Computed values

clean rutile TiO<sub>2</sub>(110), ordered monolayer of the phosphonic acid C12H24F3O3P (R-PO(OH)2 → RPO3H* + H*, R = 12,12,12-trifluorododecyl, H* on a surface anion), coverage 2.61 molecules nm⁻², 1 per surface cell by rev-vdW-DF2 (remark: not checked against measurements; sensitive to the slab's thickness) => per-molecule reaction energy ΔE<sub>r</sub> (from the uncoated surface and gaseous reactant, ΔE<sub>r</sub> < 0 favorable) -3.55 eV, reaction energy per unit area relative to the uncoated surface and gas-phase molecules (negative = favorable) -9.3 eV/nm²
bare (100) surface of MgO, ordered monolayer of the phosphonic acid C12H27O3P (R-PO(OH)2 → RPO3H* + H*, R = dodecyl, H* on a surface anion), coverage 4.55 molecules nm⁻², 2 per surface cell by optB88-vdW on rev-vdW-DF2 geometries (remark: not checked against measurements; protons moved, so the layer isn't quite the equation's product; the molecules pull a cation off the surface, and may etch it) => per-molecule reaction energy ΔE<sub>r</sub> (from the uncoated surface and gaseous reactant, ΔE<sub>r</sub> < 0 favorable) -4.12 eV
bare Ga<sub>2</sub>O<sub>3</sub>(010) in its β phase, ordered monolayer of the carboxylic acid C9H18O2 (R-COOH → RCOO* + H*, R = octyl, H* on a surface anion), coverage 2.91 molecules nm⁻², 2 per surface cell by rev-vdW-DF2 (remark: not checked against measurements; the uncoated surface has a lower, rebuilt form) => per-molecule reaction energy ΔE<sub>r</sub> (from the uncoated surface and gaseous reactant, ΔE<sub>r</sub> < 0 favorable) -3.08 eV, reaction energy per unit area relative to the uncoated surface and gas-phase molecules (negative = favorable) -9.0 eV/nm²
bare Au(111), ordered monolayer of the phosphonic acid C11H23O3P (R-PO(OH)2 → RPO3H* + ½ H2, R = undec-10-enyl), 3.43 molecules per nm², 1 per cell by r2SCAN+rVV10 on rev-vdW-DF2 geometries (remark: not checked against measurements; without the herringbone reconstruction) => per-molecule reaction energy ΔE<sub>r</sub> (from the uncoated surface and gaseous reactant, ΔE<sub>r</sub> < 0 favorable) -1.37 eV, Φ<sub>bare</sub> 5.26 eV
clean rutile SnO<sub>2</sub>(110), ordered monolayer of the phosphonic acid C12H11O3P (R-PO(OH)2 → RPO3H* + H*, R = biphenyl-4-yl, H* on a surface anion), coverage 4.66 molecules nm⁻², 2 per surface cell by rev-vdW-DF2 (remark: not checked against measurements; sensitive to the slab's thickness; not every molecule is bonded to the surface; protons moved, so the layer isn't quite the equation's product) => per-molecule reaction energy ΔE<sub>r</sub> (from the uncoated surface and gaseous reactant, ΔE<sub>r</sub> < 0 favorable) -3.10 eV, reaction energy per unit area relative to the uncoated surface and gas-phase molecules (negative = favorable) -14.5 eV/nm²
bare α-Al2O3(0001), ordered monolayer of the carboxylic acid C7H5F9O2 (R-COOH → RCOO* + H*, R = 1H,1H,2H,2H-perfluorohexyl, H* on a surface anion), 2.56 molecules per nm², 1 per cell by optB88-vdW on rev-vdW-DF2 geometries (remark: not checked against measurements; includes a rearrangement of the surface) => per-molecule reaction energy ΔE<sub>r</sub> (from the uncoated surface and gaseous reactant, ΔE<sub>r</sub> < 0 favorable) -3.07 eV
bare GaN(10-10), ordered monolayer of the thiol C6HF5S (R-SH → RS* + H*, R = pentafluorophenyl, H* on a surface anion), 2.43 molecules per nm², 2 per cell by optB88-vdW on rev-vdW-DF2 geometries (remark: not checked against measurements) => per-molecule reaction energy ΔE<sub>r</sub> (from the uncoated surface and gaseous reactant, ΔE<sub>r</sub> < 0 favorable) -3.34 eV
bare Ni(111), ordered monolayer of the carboxylic acid C7HF5O2 (R-COOH → RCOO* + ½ H2, R = pentafluorophenyl), 3.21 molecules per nm², 2 per cell by rev-vdW-DF2 (remark: not checked against measurements) => per-molecule reaction energy ΔE<sub>r</sub> (from the uncoated surface and gaseous reactant, ΔE<sub>r</sub> < 0 favorable) -1.28 eV, reaction energy per unit area relative to the uncoated surface and gas-phase molecules (negative = favorable) -4.1 eV/nm², Φ<sub>bare</sub> 5.36 eV
bare (10-10) surface of AlN, ordered monolayer of the phosphonic acid C11H25O4P (R-PO(OH)2 → RPO3H* + H*, R = 11-hydroxyundecyl, H* on a surface anion), coverage 4.32 molecules nm⁻², 2 per surface cell by rev-vdW-DF2 (remark: not checked against measurements; protons moved, so the layer isn't quite the equation's product; the molecules pull a cation off the surface, and may etch it) => per-molecule reaction energy ΔE<sub>r</sub> (from the uncoated surface and gaseous reactant, ΔE<sub>r</sub> < 0 favorable) -6.46 eV, reaction energy per unit area relative to the uncoated surface and gas-phase molecules (negative = favorable) -27.9 eV/nm²
bare Cu(110), ordered monolayer of the carboxylic acid C11H5F17O2 (R-COOH → RCOO* + ½ H2, R = 1H,1H,2H,2H-perfluorodecyl), 3.72 molecules per nm², 2 per cell by BEEF-vdW on rev-vdW-DF2 geometries (remark: not checked against measurements; a thicker slab binds a little more weakly) => per-molecule reaction energy ΔE<sub>r</sub> (from the uncoated surface and gaseous reactant, ΔE<sub>r</sub> < 0 favorable) -1.65 eV
bare RuAl(110), ordered monolayer of the carboxylic acid C12H24O3 (R-COOH → RCOO* + ½ H2, R = 11-hydroxyundecyl), 3.19 molecules per nm², 2 per cell by BEEF-vdW on rev-vdW-DF2 geometries (remark: not checked against measurements; r2SCAN+rVV10's magnetism here may be an artefact) => per-molecule reaction energy ΔE<sub>r</sub> (from the uncoated surface and gaseous reactant, ΔE<sub>r</sub> < 0 favorable) -1.71 eV, Φ<sub>bare</sub> 4.91 eV
clean wurtzite ZnO(10-10), ordered monolayer of the sulfonic acid C8H18O3S (R-SO3H → RSO3* + H*, R = octyl, H* on a surface anion), coverage 3.98 molecules nm⁻², 2 per surface cell by BEEF-vdW on rev-vdW-DF2 geometries (remark: not checked against measurements) => per-molecule reaction energy ΔE<sub>r</sub> (from the uncoated surface and gaseous reactant, ΔE<sub>r</sub> < 0 favorable) -2.84 eV
bare hex-La<sub>2</sub>O<sub>3</sub>(0001), ordered monolayer of the carboxylic acid C13H26O2 (R-COOH → RCOO* + H*, R = dodecyl, H* on a surface anion), coverage 3.74 molecules nm⁻², 2 per surface cell by optB88-vdW on rev-vdW-DF2 geometries (remark: not checked against measurements; includes a rearrangement of the surface) => per-molecule reaction energy ΔE<sub>r</sub> (from the uncoated surface and gaseous reactant, ΔE<sub>r</sub> < 0 favorable) -3.39 eV
clean Pt(111), ordered monolayer of the carboxylic acid C19H38O2 (R-COOH → RCOO* + ½ H2, R = octadecyl), coverage 3.75 molecules nm⁻², 1 per surface cell by rev-vdW-DF2 (remark: not checked against measurements) => per-molecule reaction energy ΔE<sub>r</sub> (from the uncoated surface and gaseous reactant, ΔE<sub>r</sub> < 0 favorable) -1.66 eV, reaction energy per unit area relative to the uncoated surface and gas-phase molecules (negative = favorable) -6.2 eV/nm², Φ<sub>bare</sub> 5.99 eV
bare (100) surface of ZrN, ordered monolayer of the thiol C4H10S (R-SH → RS* + ½ H2, R = butyl), coverage 3.18 molecules nm⁻², 1 per surface cell by r2SCAN+rVV10 on rev-vdW-DF2 geometries (remark: not checked against measurements) => per-molecule reaction energy ΔE<sub>r</sub> (from the uncoated surface and gaseous reactant, ΔE<sub>r</sub> < 0 favorable) -2.37 eV, Φ<sub>bare</sub> 2.28 eV
pristine (001) facet of monoclinic-phase ZrO<sub>2</sub>, ordered monolayer of the alcohol C18H38O (R-OH → RO* + H*, R = octadecyl, H* on a surface anion), coverage 3.73 molecules nm⁻², 1 per surface cell by r2SCAN+rVV10 on rev-vdW-DF2 geometries (remark: not checked against measurements; the surface may rebuild to a lower form) => per-molecule reaction energy ΔE<sub>r</sub> (from the uncoated surface and gaseous reactant, ΔE<sub>r</sub> < 0 favorable) -3.62 eV